Simulation summary

Within PBEsol, ordered Mg<sub>0.5</sub>Cd<sub>0.5</sub>Ge<sub>0.5</sub>Si<sub>0.5</sub>O<sub>3</sub> (space group R3) (+3% equibiaxial strain in (0001), other strain components zero) is found to have a reciprocal of the direction-averaged inverse hole effective mass of 2.184 m0, an E<sub>strained</sub> − E<sub>unstrained</sub> of 26.43 meV per atom and a mean biaxial stress (tension positive) of 13.54 GPa.
Within PBE, Pb<sub>2</sub>BiNbO<sub>6</sub> (lead bismuth niobium oxide) (space group Pmm2) (remark: doubtful) is found to have a reciprocal of the direction-averaged inverse hole effective mass of 1.421 m0.
SnWO<sub>5</sub> (tin tungsten oxide) (space group I4mm) was studied in PBEsol (remark: doubtful), where its reciprocal of the direction-averaged inverse hole effective mass equals 1.504 m0.
Within PBEsol, alumotantite (aluminum tantalate) (ε_[010] = +2%, uniaxial) (remark: doubtful) is found to have a reciprocal of the direction-averaged inverse hole effective mass of 0.916 m0.
LaSiGeTaO<sub>8</sub> (space group I-4m2) (under biaxial strain of +1.5% in the (100) plane) was studied in PBE (remark: doubtful), where its reciprocal of the direction-averaged inverse hole effective mass equals 0.978 m0.
half-Heusler CdLiP (space group F-43m) was studied in PBE, where its reciprocal of the direction-averaged inverse hole effective mass equals 0.167 m0.
Within r2SCAN, ordered GaP<sub>0.25</sub>As<sub>0.75</sub> (space group Pc) (+3% equibiaxial strain in (010), other strain components zero) is found to have a reciprocal of the direction-averaged inverse hole effective mass of 0.114 m0.
Within rSCAN, TiSiC<sub>2</sub> (space group P3m1) is found to have a reciprocal of the direction-averaged inverse hole effective mass of 1.737 m0.
InPS<sub>4</sub> (space group I-4) (ε_[100] = +3%, uniaxial) was studied in LDA, where its reciprocal of the direction-averaged inverse hole effective mass equals 0.960 m0.
NaLi3C2O6 (space group C2/m) (at 8 GPa) was studied in PBE, where its reciprocal of the direction-averaged inverse hole effective mass equals 2.050 m0.
An atomically thin sheet of W<sub>3</sub>S<sub>5</sub>Se was studied in r2SCAN (remark: doubtful), where its reciprocal of the direction-averaged inverse hole effective mass equals 0.406 m0.
BaInAs (barium indium arsenide) (space group P3m1) was studied in PBEsol, where its reciprocal of the direction-averaged inverse hole effective mass equals 0.245 m0.
Within PBE, YScGa<sub>2</sub>N<sub>4</sub> (yttrium scandium gallium nitride) (space group Cm) (at 9 gigapascals) is found to have a reciprocal of the direction-averaged inverse hole effective mass of 0.592 m0.
Mo2STe3 (space group Imm2) (+1% biaxial strain in the (010) plane, other dimensions held) was studied in r2SCAN+rVV10, where its reciprocal of the direction-averaged inverse hole effective mass equals 1.314 m0, its E<sub>strained</sub> − E<sub>unstrained</sub> equals 2.437 meV per atom and its mean biaxial stress (tension positive) equals 1.743 GPa.
ordered Sn<sub>0.625</sub>Ge<sub>0.375</sub>O (space group Cm) (at 1 gigapascals) was studied in r2SCAN+rVV10, where its reciprocal of the direction-averaged inverse hole effective mass equals 1.110 m0.
Sr2ScTaO6 (space group P4/mmm) (+3.6% shear strain between [110] and [001]) was studied in PBEsol (remark: doubtful), where its reciprocal of the direction-averaged inverse hole effective mass equals 1.450 m0.
Within mBJ, AgPS<sub>3</sub> (space group C2/m) (remark: doubtful) is found to have a reciprocal of the direction-averaged inverse hole effective mass of 2.695 m0.
Mg<sub>2</sub>SnZnO<sub>4</sub> (magnesium tin zinc oxide) (space group I4mm) was studied in PBEsol (remark: doubtful), where its reciprocal of the direction-averaged inverse hole effective mass equals 1.473 m0.
ordered Sc<sub>0.5</sub>Al<sub>0.5</sub>N (space group R-3m) was studied in LDA, where its reciprocal of the direction-averaged inverse hole effective mass equals 0.447 m0.
Within r2SCAN, vacancy-ordered double perovskite cesium hexachlorogermanate (space group Fm-3m) (at the lattice parameters of Cs<sub>2</sub>SnCl<sub>6</sub>) (remark: doubtful) is found to have a reciprocal of the direction-averaged inverse hole effective mass of 2.374 m0.
Within PBEsol, monoclinic tungsten trioxide (space group P2<sub>1</sub>/c) (ε_[010] = +2%, uniaxial) (remark: doubtful) is found to have a reciprocal of the direction-averaged inverse hole effective mass of 1.724 m0.
ordered BeI<sub>1.25</sub>Br<sub>0.75</sub> (space group P1) (under biaxial strain of -1% in the (001) plane) was studied in PBE+D3(BJ) (remark: doubtful), where its reciprocal of the direction-averaged inverse hole effective mass equals 2.561 m0.
ScCu<sub>2</sub>GaO<sub>4</sub> (scandium copper gallium oxide) (space group P-3m1) (under biaxial strain of -3% in the (0001) plane) was studied in PBE (remark: doubtful), where its reciprocal of the direction-averaged inverse hole effective mass equals 0.980 m0 and its E<sub>strained</sub> − E<sub>unstrained</sub> equals 16.91 meV per atom.
In<sub>5</sub>AlP<sub>6</sub> (indium aluminum phosphide) (space group P-4m2) (+2.4% strain along the [001] axis, no transverse cell relaxation) was studied in PBE, where its reciprocal of the direction-averaged inverse hole effective mass equals 0.128 m0, its E<sub>strained</sub> − E<sub>unstrained</sub> equals 4.131 meV per atom and its stress along the uniaxial loading direction (positive for tension) equals 2.160 GPa.